## Zn2SeTe (P3m1), +2% biaxial strain in the (0001) plane
Stillinger-Weber (force field) results
E<sub>strained</sub> − E<sub>unstrained</sub>: 8.786 meV/atom
direction-averaged in-plane stress σ<sub>ip</sub> (positive for tension): 2.581 GPa

## Pb<sub>2</sub>Cs<sub>2</sub>Cl<sub>3</sub>I<sub>3</sub> (Pmm2), under 1 GPa pressure
GGA-PBE results
length of lattice vector a: 5.931 Å
b: 8.404 Å
unit-cell parameter c: 8.575 Å
volumetric mass density: 4.536 g/cm^3
average nearest-neighbor distance: 3.091 Å
distance from iodine to the closest atom in its first coordination shell: 3.051 Å

## GeSSe (Cc), uniaxially strained by -2% along [001]
PW91 results
computed minimum direct band gap: 1.992 eV

## Ga<sub>2</sub>InN<sub>2</sub>As (P3m1), under 6 GPa pressure
PET-OMat-S (machine-learned potential) results
volume per atom: 15.4 Å³ per atom

## ZnCdSiO<sub>4</sub> (Pmma)
GGA-PBE results
electron effective mass m*: 0.23 m0

## SnGe<sub>4</sub>SeTe<sub>4</sub> (Cm), under biaxial strain of -3% in the (100) plane
r2SCAN+rVV10 results
E<sub>strained</sub> − E<sub>unstrained</sub>: 6.691 meV/atom
direction-averaged in-plane stress σ<sub>ip</sub> (positive for tension): -0.803 GPa

## Ge3SSeTe (P3m1, trigonal)
GGA-PBEsol results
volumetric mass density: 5.652 g/cm^3
average nearest-neighbor distance: 2.688 Å
length of lattice vector a: 3.958 Å
unit-cell parameter c: 9.888 Å
⟨d⟩ from the Ge site to its 6 NNs: 2.826 Å

## molybdenum(IV) sulfide (MoS<sub>2</sub>), 2D sheet
HSE06 hybrid DFT results
E<sub>vac</sub> − E<sub>VBM</sub>: 6.31 eV

## Re2Te3S, sheet
GGA-PBE results
electronic DOS in a window of about ±0.2 eV centered on the Fermi energy: 0.231 states/eV per atom

## HfCdRb<sub>2</sub>Te<sub>4</sub> (P-6m2)
PET-OMat-S (machine-learned potential) results
remark: without LO-TO splitting
highest Γ-point phonon frequency: 193 cm-1

## beta-trisilicon tetranitride, under 10 GPa pressure
GGA-PBE results
computed minimum direct band gap: 4.577 eV
measured: Si3N4 (γ, spinel, Fd-3m) at ambient pressure: band gap 5.05 eV

## NbPtSe2Te2 (P2/m)
rSCAN results
electronic DOS in a window of about ±0.2 eV centered on the Fermi energy: 0.555 states/eV per atom

## ordered Hg<sub>0.5</sub>Zn<sub>0.5</sub>Se (P3m1), uniaxially strained by -2% along [0001]
SevenNet-l3i5 (machine-learned potential) results
volume per atom: 26.9 Å³ per atom

## ZrNb3Si4 (Pm)
GGA-PBEsol results
volume per atom: 15.6 Å³ per atom

## Ge<sub>2</sub>Bi<sub>2</sub>Te<sub>5</sub> (Cm), under biaxial strain of -2% in the (100) plane
GGA-PBE results
volume per atom: 32.7 Å³ per atom

## CSi<sub>2</sub>O<sub>6</sub> (C222)
HSE06@PBE results
computed minimum direct band gap: 7.964 eV